DFT results

| compound | space group | case | theory | remark | result |
|---|---|---|---|---|---|
| intermetallic DyTl | Pm-3m | compare: structure | PBEsol against the same structure relaxed again | - | ΔE (PBEsol) with respect to the trial's reported lower-lying structure -28 meV per atom |
| Pd2Se (palladium selenide) | Pnma | (1 1 0) surface plane | r2SCAN+rVV10 | - | surface formation energy 0.8 J m-2 |
| BaMo3Te3 (barium molybdenum telluride) | P6_3/m | (21-30) surface plane | r2SCAN+rVV10 | perhaps lowered by a distortion | surface formation energy 0.6 J m-2 |
| C6H4O4N2 | P-1 | - | r2SCAN+rVV10 | - | formation energy from the elements -0.5 eV per atom |
| LaMgSi (lanthanum magnesium silicide) | I4/mmm | - | r²SCAN | - | minimum anti-site pair energy 2.33 eV |
| Hf3Al3C5 | P63/mmc | - | r2SCAN+rVV10 | - | computed electronic band gap 0.0 eV |
| intermetallic Cs2Pd2Cd | R-3m | - | r2SCAN+rVV10 | - | highest magnetic moment on any atom 0.01 μB; magnetization 0.02 T; abs(P(E_F)) 13 % |
| intermetallic VCo2Ni | P4/mmm | - | r²SCAN | - | elastic shear modulus 131 GPa; E 324 GPa |